DFT results

RbAgB2F8 [#38] by HSE06@PBE → calculated VBM–CBM gap 5.89 eV
WC-type TaN(11-20) slab, 4.4 Å thin film by PBEsol → surface energy σ 3.52 J m⁻²
Pt3NiSi4 [Pm] by PBE → average DOS within approximately ±0.4 eV of the Fermi level 0.282 states/eV per atom
Ta2W2O11 [R-3m] by PBE+D3(BJ) → D_calc 6.336 g/cm³, ⟨d_NN⟩ 1.823 Å, length of lattice vector a 5.680 Å, average distance from W to its 4 nearest neighbors 1.785 Å